[GGA-PBEsol] omega-phase Ti, substitutional Sn atom (Sn_Ti) (14-fold site), 1 in 36: substitution energy E_sub = -1.15 eV
[PET-OMat-S (machine-learned potential)] hexagonal Cr1 Pt5 [No. 189]: C44 = 34.40 GPa, highest Γ-point phonon frequency of the simulation cell = 174.7 cm^-1, Poisson's ratio (Voigt–Reuss–Hill average) = 0.392, longitudinal wave velocity of the polycrystalline aggregate = 3.916 km/s, vt (polycrystal) = 1.651 km/s, Debye temperature ΘD from the average sound velocity = 224.4 K
[PET-OMAD-S (machine-learned potential)] orthorhombic Ba2 Cd1 P2 [No. 36]: GH = 22.94 GPa, Young's modulus (Voigt–Reuss–Hill average) = 57.70 GPa, Poisson's ratio (Voigt–Reuss–Hill average) = 0.258, longitudinal wave velocity of the polycrystalline aggregate = 3.736 km/s, vt (polycrystal) = 2.134 km/s, Debye temperature ΘD from the average sound velocity = 228.2 K
[vdW-DF-C09] hexagonal Sc1 Zn2 [No. 194] (remark: doubtful: it includes the strain energy of another functional's geometry): formation enthalpy = -0.40 eV/atom
[r²SCAN] hexagonal Ir2 Rh1 Y3 Zn3 [No. 189], Pd incorporated on the Ir sublattice (Pd_Ir), 25% Pd: unit-cell edge length a = 7.121 Å, c-axis lattice parameter = 3.892 Å, mean distance between the dopant and its 9 nearest neighbours = 2.882 Å, relative change in mean atomic volume = 0.723 %
[r²SCAN] rhombohedral Cs1 Pr1 S2(11-20) surface [No. 166], 4.2 Å film: maximum site-projected spin moment = 1.875 Bohr magnetons
[HSE] monoclinic Br5 Ce1 Cs2 I1 [No. 8]: volume per atom = 41.6 Å³/atom
[MS-PBEl] YTiCu5Pd [Pmm2]: DOS near EF (about ±0.4 eV) = 0.574 states/eV per atom
[GGA-PBEsol] tetragonal Au1 Cu1 Si2 Sr1(100) surface [No. 119], 8.5 Å film: DOS near EF (about ±0.2 eV) = 0.371 states/eV per atom
[MS1] orthorhombic In1 Ni2 Sn1 [No. 25], neutral In monovacancy (V_In) (next to 2 In, 6 Ni and 1 Sn), 24-atom cell, from the pure elements (remark: doubtful: it includes the strain energy of another functional's geometry): E_f = 1.94 eV
[GGA-PBEsol] trigonal Co1 Rh1 [No. 164]: DOS near EF (about ±0.2 eV) = 1.312 states/eV per atom, spin polarization near the Fermi level = -19.10 %, GH = 138.7 GPa, Young's modulus (Voigt–Reuss–Hill average) = 352.8 GPa, C11 = 483.7 GPa, C12 = 163.0 GPa
[r2SCAN+rVV10] trigonal K1 P2 Rb1 Zn2(11-20) surface [No. 164], 8.1 Å film: γ_surf = 0.64 J/m^2